First-principles data

aqueous [Pt(C$_3$H$_2$O$_4$)(OH)$_2$(H$_2$O)$_2$] complex, octahedral, singlet, ligand bound by 2 carboxyl O; ligand, in any protonation state: malonate
functional: ωB97M-V/SMD//B3LYP-D4 with no outer waters
highest occupied molecular orbital (HOMO) energy: -10.286 eV
LUMO level (possibly a diffuse orbital): -0.333 eV
implicit solvation energy: -206.0 kJ/mol
molecular dipole moment: 16.45 D

aqueous [Hf(C7H5O2)(OH)3(H2O)2], distorted pentagonal bipyramidal, singlet, ligand bound by 2 carboxyl O; ligand, in any protonation state: benzoate
functional: ωB97M-V/SMD//B3LYP-D4 with no outer waters
highest occupied molecular orbital (HOMO) energy: -9.601 eV
LUMO level (possibly a diffuse orbital): 0.411 eV
implicit solvation energy: -165.9 kJ/mol
molecular dipole moment: 13.26 D

Rh(NH$_3$)(OH)(H$_2$O)$_4$²⁺ (aq), singlet octahedral complex
functional: ωB97M-V/SMD//B3LYP-D4 with no outer waters
highest occupied molecular orbital (HOMO) energy: -10.009 eV
LUMO level (possibly a diffuse orbital): 0.064 eV
implicit solvation energy: -958.6 kJ/mol
dipole moment in the center-of-mass frame: 7.33 D

aqueous species [Ru(NH$_3$)$_5$(H$_2$O)$_2$]^4+, capped-trigonal-prismatic geometry, singlet state
functional: ωB97M-V/SMD//B3LYP-D4 with no outer waters
highest occupied molecular orbital (HOMO) energy: -11.672 eV
LUMO level (possibly a diffuse orbital): -1.562 eV
implicit solvation energy: -3223.0 kJ/mol
dipole moment in the center-of-mass frame: 3.65 D

aqueous [WCl(OH)4(H2O)]⁻, octahedral, triplet
functional: ωB97M-V/SMD//B3LYP-D4 with no outer waters
highest occupied molecular orbital (HOMO) energy: -6.899 eV
LUMO level (possibly a diffuse orbital): 0.693 eV
implicit solvation energy: -315.4 kJ/mol
dipole moment in the center-of-mass frame: 7.64 D

Y(C$_6$H$_5$O$_2$)(H$_2$O)$_6$²⁺ (aq), dodecahedral, singlet, ligand bound by 1 phenolic O and 1 phenolic OH, protonated at coordinated phenolic O; ligand, in any protonation state: catecholate
functional: ωB97M-V/SMD//B3LYP-D4 with no outer waters
highest occupied molecular orbital (HOMO) energy: -7.960 eV
LUMO level (possibly a diffuse orbital): 0.350 eV
implicit solvation energy: -914.0 kJ/mol
dipole moment in the center-of-mass frame: 15.99 D

[SbOF$_3$(OH)$_2$]2- in aqueous media, singlet octahedral complex
functional: ωB97M-V/SMD//B3LYP-D4 with no outer waters
highest occupied molecular orbital (HOMO) energy: -9.695 eV
LUMO level (possibly a diffuse orbital): 0.487 eV
implicit solvation energy: -903.3 kJ/mol
dipole moment in the center-of-mass frame: 4.74 D

Cu(NH$_2$OH)$_3$(H$_2$O)$_3$²⁺ (aq), octahedral, doublet, ligand bound by 1 O on N and 2 amine N, protonated at O on N ×2 and amine N; ligand, in any protonation state: hydroxylamine
functional: ωB97M-V/SMD//B3LYP-D4 with no outer waters
highest occupied molecular orbital (HOMO) energy: -10.061 eV
LUMO level (possibly a diffuse orbital): -0.662 eV
implicit solvation energy: -896.3 kJ/mol
dipole moment in the center-of-mass frame: 8.50 D

aqueous [In(CH$_2$N$_5$)$_2$(OH)(H$_2$O)$_3$] complex, distorted octahedral, singlet, ligand bound by 2 ring N; ligand, in any protonation state: 5-aminotetrazolate
functional: ωB97M-V/SMD//B3LYP-D4 with no outer waters
highest occupied molecular orbital (HOMO) energy: -8.794 eV
LUMO level (possibly a diffuse orbital): 0.415 eV
implicit solvation energy: -197.3 kJ/mol
molecular dipole moment: 5.58 D